compound & symmetry & functional & shear elastic modulus [GPa] & modulus of elasticity in tension [GPa] \\
\hline
monoclinic Li₂MgSiTe₂Se₂ & Pc & r2SCAN meta-GGA & 14 & 36 \\
rhombohedral RbSc₄TiB₈O₂ & R3̄m & r2SCAN+rVV10 & 146 & 344 \\